First-principles data

Compound, Symmetry, Method, Result
tetragonal Al4 Ge1 Ru5, P4/mmm, r²SCAN, a* value 4
tetragonal Pt5 Si1 Tl1, P4/mmm, r²SCAN, b* 1